Computed values

LDA on r2SCAN+rVV10 geometries run on t-Hf0.5Zr0.5O2 (100) slab in vacuum (P42/nmc, 8 cation layers), indexed on a 3.6 × 3.6 × 5.2 Å cell, Hf and Zr in alternate planes, with 4 H2O taken up on each face per 37 Å² cell (remark: the same calculation in r2SCAN+rVV10 missed its lab check; the bare film is only metastable; it may have no barrier to the lower form; only metastable) finished: adsorption energy per H2O relative to the bare film (negative if favorable) = -1.601 eV
HSE06 on r2SCAN+rVV10 geometries run on t-HfO2 (001) slab in vacuum (P42/nmc, 6 cation layers), indexed on a 3.6 × 3.6 × 5.2 Å cell, with 1 HCl taken up on each face per 25 Å² cell (remark: not checked against measurements; the film left that phase as it relaxed, and what it became depends on the search; the bare film is only metastable) finished: adsorption energy per HCl relative to the bare film (negative if favorable) = -2.031 eV